| Compound | System | Functional | Remark | Energy of the initial state relative to the neutral passivated site alone and HF in the gas [eV] | Energy of the final state relative to the neutral passivated site alone and HF in the gas [eV] |
|---|---|---|---|---|---|
| N3≡Ga• dangling bond near the SiO2/Al0.25Ga0.75N polar-face interfaces | 0.6 Å into the Al0.25Ga0.75N from interface 1, the metal face, (0001), of Al0.25Ga0.75N against SiO2, total charge 0, reaction: among the atoms of Ga-H + HF, a step that breaks Ga-H and O-H and forms Al-F, Ga-O, Ga-O and H-H | r²SCAN | one path at one site in one model; may include a change elsewhere in the stack; not checked against measurements | -1.26 | -0.77 |